According to band alignment (HSE06, as a correction to r2SCAN+rVV10), the (0001) facet of NaLi2BiCl6 [R-3] (against: GaAs) has a HSE06 conduction band offset relative to GaAs of 1.13 eV, an Ev(GaAs) − Ev at the HSE06 level of 2.40 eV and a HSE06 limiting barrier height for carriers from GaAs of 1.13 eV.